Formula	Symmetry	Method	Remark	Formation energy per atom [eV per atom]
ordered YHf0.5Ti0.5NO2	#5	mBEEF	-	-3.02
BaSr2InO	P4/mmm	optB86b-vdW	-	-1.40
Ca1 Ge1 H1 Pt1	#129	rev-vdW-DF2	doubtful: it includes the strain energy of another functional's geometry	-0.69
Cl4 I2 K2 Te1	#87	LAK	doubtful: it includes the strain energy of another functional's geometry	-1.34
Ac1 K2 Lu1 Se4	#10	GGA-PBEsol	-	-1.71
In3AlP3Sb	Pmm2	PET-OMat-S (machine-learned potential)	-	-0.24
ordered SrS0.75Se0.25	#221	r²SCAN	-	-2.43
barium metatantalate	#12	DFT-LDA	-	-3.31
ordered In0.5Al0.5P0.25As0.75	#160	SevenNet-0 (machine-learned potential)	-	-0.35
ordered Sc0.4In0.2Al0.4N	#107	GGA-PBEsol	-	-1.16
B1 N2 Na2 Rb1	#139	GGA-PBEsol	-	-0.55
Co1 Cu1 Sn8	#21	r²SCAN	-	0.11
ordered Ga0.5Al1.5NP	#156	r²SCAN	-	-0.63
Al2 P4 Si1 Zn1	#121	GGA-PBEsol	-	-0.44
palladium monogermanide	#129	HSE	-	-0.52
Ca1 Li4 P2	#166	DFT-LDA	doubtful: it includes the strain energy of another functional's geometry	-0.91
Ag1 Cl5 F1 Sn1 Tl1	#1	r²SCAN	-	-1.28
ordered BaGe0.5Si0.5N2	#82	GGA-PBEsol	-	-0.88
Au1 Ga1 Se2	#84	r²SCAN+D3(BJ)+SOC	-	-0.37
Ag2 Au1 O6 Pd3	#10	HSE	-	-0.24
P1 Te1	#139	r²SCAN-L	-	0.29
CaPd2Zn2	I4/mmm	vdW-DF2	-	-0.65
Co1 Cu2 O4 Pb1	#123	r²SCAN	-	-0.84
ordered Cd0.2Zn0.8Se0.2Te0.8	#44	DFT-LDA	doubtful: it includes the strain energy of another functional's geometry	-0.41
ordered In0.8Al0.2Sb0.4P0.6	#8	GGA-PBEsol	-	-0.16
Ag1 Au1 Ba1 Se4 Si1	#5	PET-OMat-S (machine-learned potential)	-	-0.77
Br1 Cl2 K3	#164	WC	doubtful: it includes the strain energy of another functional's geometry	-2.06
Al2 C2 Ti3 V1	#156	r²SCAN	-	-0.77
ordered HfS0.5Se1.5	#2	rVV10	-	-1.37
Hf3 S6 Ta1 Te2	#12	rVV10	-	-1.29
LaAlSe2	P21	PET-MAD-S 1.6 (machine-learned potential)	-	-1.49
As1 Ba4 Cl5	#71	PET-OMat-S (machine-learned potential)	-	-2.34